According to PBEsol+DMFT, monoclinic BaPtMnGa (Cm) has a max. long-lived d moment (PM state) of 3.618 μB and a highest instantaneous on-site magnetic moment of the d electrons of 3.732 μB.

At the PBEsol+DMFT level, the neutral cobalt vacancy (VCo) in tetragonal Ti2WCo (P4/mmm) (32-atom simulation cell) shows a max. long-lived d moment (PM state) of 0.238 μB and a highest instantaneous on-site magnetic moment of the d electrons of 1.609 μB.

According to PBEsol+DMFT, tetragonal Cr8Co (I4/mmm) has a max. long-lived d moment (PM state) of 0.807 μB and a highest instantaneous on-site magnetic moment of the d electrons of 1.998 μB.

According to PBEsol+DMFT, substitutional bromine on the sulfur site (BrS) (4-fold site) in orthorhombic BaCo2S3 (Cmcm) (site fraction 1/12) has a max. long-lived d moment (PM state) of 1.539 μB and a highest instantaneous on-site magnetic moment of the d electrons of 1.867 μB.

At the PBEsol+DMFT level, substitutional hafnium on the chromium site (HfCr) in L12 CrPt3 (Pm-3m) (site fraction 1/8) shows a max. long-lived d moment (PM state) of 3.625 μB and a highest instantaneous on-site magnetic moment of the d electrons of 3.840 μB.

At the PBEsol+DMFT level, monoclinic Sc2MnS4 (C2/m) shows a max. long-lived d moment (PM state) of 4.744 μB and a highest instantaneous on-site magnetic moment of the d electrons of 4.771 μB.

At the PBEsol+DMFT level, the neutral manganese vacancy (VMn) (4-fold site) in monoclinic BaSr2Mn2Si4O14 (C2) (46-atom simulation cell) shows a max. long-lived d moment (PM state) of 3.907 μB and a highest instantaneous on-site magnetic moment of the d electrons of 3.998 μB.

At the PBEsol+DMFT level, tetragonal Lu2NiGa (P4/mmm) shows a max. long-lived d moment (PM state) of 0.099 μB, a highest instantaneous on-site magnetic moment of the d electrons of 1.036 μB and a quasiparticle mass enhancement of 1.141.

According to PBEsol+DMFT, rhombohedral Ti8C4NO3 (R-3m) has a max. long-lived d moment (PM state) of 0.081 μB and a highest instantaneous on-site magnetic moment of the d electrons of 1.507 μB.

At the PBEsol+DMFT level, tetragonal La2RhIn8 (P4/mmm) shows a max. long-lived d moment (PM state) of 0.033 μB and a highest instantaneous on-site magnetic moment of the d electrons of 1.136 μB.

At the PBEsol+DMFT level, a 2D form of trigonal Li2RuBr6 (P-31m) (2 layers thick) shows a max. long-lived d moment (PM state) of 1.766 μB and a highest instantaneous on-site magnetic moment of the d electrons of 2.157 μB.

At the PBEsol+DMFT level, TaNi7 (Fm-3m) shows a max. long-lived d moment (PM state) of 0.380 μB and a highest instantaneous on-site magnetic moment of the d electrons of 1.058 μB.

At the PBEsol+DMFT level, the (100) surface of Ni2MnGa (I4/mmm) (7.5 Å film) shows a max. long-lived d moment (PM state) of 3.898 μB and a highest instantaneous on-site magnetic moment of the d electrons of 3.985 μB.

At the PBEsol+DMFT level, orthorhombic LuCuCoAsP (C2221) shows a max. long-lived d moment (PM state) of 0.121 μB, a highest instantaneous on-site magnetic moment of the d electrons of 1.337 μB and a quasiparticle mass enhancement of 1.201.

According to PBEsol+DMFT, cubic Ti3AlC (Pm-3m) has a max. long-lived d moment (PM state) of 0.122 μB, a highest instantaneous on-site magnetic moment of the d electrons of 1.601 μB and a quasiparticle mass enhancement of 1.182.

According to PBEsol+DMFT, tetragonal NbSiSe (P4/nmm) has a max. long-lived d moment (PM state) of 0.090 μB, a highest instantaneous on-site magnetic moment of the d electrons of 1.703 μB and a quasiparticle mass enhancement of 1.092.

According to PBEsol+DMFT, a neutral Fe vacancy in FeMnAl2 (P4/mmm) (32-atom cell) has a max. long-lived d moment (PM state) of 2.834 μB and a highest instantaneous on-site magnetic moment of the d electrons of 3.128 μB.

According to PBEsol+DMFT, substitutional gallium on the boron site (GaB) (9-fold site) in orthorhombic Fe3B4 (Immm) (site fraction 1/20) has a max. long-lived d moment (PM state) of 1.111 μB and a highest instantaneous on-site magnetic moment of the d electrons of 1.958 μB.

According to PBEsol+DMFT, tetragonal Co2Pt2Ni3 (I4/mmm) has a max. long-lived d moment (PM state) of 1.502 μB, a highest instantaneous on-site magnetic moment of the d electrons of 1.843 μB and a quasiparticle mass enhancement of 3.859.

According to PBEsol+DMFT, Sc2CoGa (P4/mmm) has a max. long-lived d moment (PM state) of 0.478 μB and a highest instantaneous on-site magnetic moment of the d electrons of 1.517 μB.

According to PBEsol+DMFT, Mg2HfTi3O10 (Cm) has a max. long-lived d moment (PM state) of 0.027 μB and a highest instantaneous on-site magnetic moment of the d electrons of 1.169 μB.

At the PBEsol+DMFT level, the (100) surface of YCo2Si2 (I4/mmm) (3.8 Å film) shows a max. long-lived d moment (PM state) of 0.288 μB, a highest instantaneous on-site magnetic moment of the d electrons of 1.402 μB and a quasiparticle mass enhancement of 1.360.

At the PBEsol+DMFT level, hexagonal CoMg8 (P-62m) shows a max. long-lived d moment (PM state) of 0.347 μB, a highest instantaneous on-site magnetic moment of the d electrons of 1.299 μB and a quasiparticle mass enhancement of 1.315.

At the PBEsol+DMFT level, ReMoB4 (Cm) shows a max. long-lived d moment (PM state) of 0.041 μB, a highest instantaneous on-site magnetic moment of the d electrons of 1.717 μB and a quasiparticle mass enhancement of 1.031.